Calculated properties

r²SCAN on HSE06 geometries run on α-aluminum oxide (space group R-3c, #167), H–vacancy defect pair (H_i–V_Al), charge -1, spin 1/2, about C1 symmetry, nucleus: Al with 6 O at 1.75 to 2.08 Å, 1.94 Å from the atom with the most spin finished: ²⁷Al quadrupolar coupling constant = -5.17 MHz, spin density integrated over the atom's Voronoi cell = -0.006 electrons